{"compound": "ThCr2Si2-type ErFe2Ge2(100) slab", "system": "5.9 Å thick", "method": "SevenNet-l3i5 (machine-learned potential)", "surface energy σ [J/m2]": 1.47}
{"compound": "Pd3Ag2Sn(010) slab", "space_group": "Cmmm", "system": "18.4 Å thick", "method": "optB86b-vdW", "remark": "doubtful: it includes the strain energy of another functional's geometry", "surface energy σ [J/m2]": 1.43}
{"compound": "Rb2MgCl2I2", "space_group": "I4/mmm", "system": "(100) surface, 5.1 Å film", "method": "r2SCAN meta-GGA", "surface energy σ [J/m2]": 0.19}
{"compound": "Ag3BrI2(010) slab", "space_group": "Imm2", "system": "6.7 Å thick", "method": "r2SCAN meta-GGA", "surface energy σ [J/m2]": 0.10}
{"compound": "CaRuP(100) slab", "space_group": "P4/nmm", "system": "12.1 Å thick", "method": "GGA-PBEsol", "surface energy σ [J/m2]": 1.39}
{"compound": "ZrPd5In4(101) slab", "space_group": "P4/mmm", "system": "6.5 Å thick", "method": "PET-MAD-S 1.6 (machine-learned potential)", "surface energy σ [J/m2]": 1.37}
{"compound": "MgCu2SiS4(100) slab", "space_group": "I-42m", "system": "13.4 Å thick", "method": "MS1", "remark": "doubtful: it includes the strain energy of another functional's geometry", "surface energy σ [J/m2]": 0.99}
{"compound": "Nb5W3", "space_group": "P4/mmm", "system": "(110) surface, 9.1 Å film", "method": "PET-OMat-S (machine-learned potential)", "surface energy σ [J/m2]": 2.46}
{"compound": "HfTaAg(110) slab", "space_group": "P4/nmm", "system": "14.4 Å thick", "method": "GGA-PBEsol", "surface energy σ [J/m2]": 1.96}
{"compound": "SrTa2O6 (strontium metatantalate)", "space_group": "C2/m", "system": "(010) surface plane, 5.8 Å thick", "method": "GGA-PBEsol", "surface energy σ [J/m2]": 0.96}
{"compound": "RuIr3(111) slab", "space_group": "Pm-3m", "system": "6.6 Å thick", "method": "TM", "remark": "doubtful: it includes the strain energy of another functional's geometry", "surface energy σ [J/m2]": 2.99}
{"compound": "Ag2Al(010) slab", "space_group": "P21/m", "system": "6.0 Å thick", "method": "GGA-PBEsol", "surface energy σ [J/m2]": 1.15}
{"compound": "Ni5Si", "space_group": "P-62m", "system": "(10-10) surface, 7.3 Å film", "method": "r2SCAN+rVV10", "remark": "doubtful: it includes the strain energy of another functional's geometry", "surface energy σ [J/m2]": 2.95}
{"compound": "Ag2SnSe3", "space_group": "Cmc21", "system": "(010) surface, 11.0 Å film", "method": "PET-OMat-S (machine-learned potential)", "surface energy σ [J/m2]": 0.18}
{"compound": "Zr2Al3(110) slab", "space_group": "P4/m", "system": "4.7 Å thick", "method": "EAM (force field)", "surface energy σ [J/m2]": 1.37}
{"compound": "In2AlAs3", "space_group": "P-3m1", "system": "(10-10) surface, 13.6 Å film", "method": "GGA-PBEsol", "surface energy σ [J/m2]": 0.67}
{"compound": "ZrNb3C2N2(110) slab", "space_group": "P4/mmm", "system": "4.5 Å thick", "method": "r2SCAN meta-GGA", "surface energy σ [J/m2]": 1.52}
{"compound": "IrRhCoCu", "space_group": "P3m1", "system": "(11-20) surface, 4.0 Å film", "method": "HSE06 hybrid DFT", "remark": "doubtful: it includes the strain energy of another functional's geometry", "surface energy σ [J/m2]": 2.18}
{"compound": "KLaSSe(11-20) slab", "space_group": "R3m", "system": "8.6 Å thick", "method": "PET-MAD-S 1.6 (machine-learned potential)", "surface energy σ [J/m2]": 0.69}
{"compound": "HfTi2Se(010) slab", "space_group": "Cmcm", "system": "14.6 Å thick", "method": "r2SCAN meta-GGA", "surface energy σ [J/m2]": 2.17}
{"compound": "PdSn(11-20) slab", "space_group": "P63/mmc", "system": "4.1 Å thick", "method": "SevenNet-l3i5 (machine-learned potential)", "surface energy σ [J/m2]": 0.68}
{"compound": "Sc6GeSe2S3(010) slab", "space_group": "C2/m", "system": "16.8 Å thick", "method": "HSE06 hybrid DFT", "remark": "doubtful: it includes the strain energy of another functional's geometry", "surface energy σ [J/m2]": 0.88}
{"compound": "Co2SnGe(010) slab", "space_group": "P21/c", "system": "9.4 Å thick", "method": "GGA-PBEsol", "surface energy σ [J/m2]": 1.69}
{"compound": "Cs2MgSnTe4(100) slab", "space_group": "I-42m", "system": "4.5 Å thick", "method": "HSE06 hybrid DFT", "surface energy σ [J/m2]": 0.16}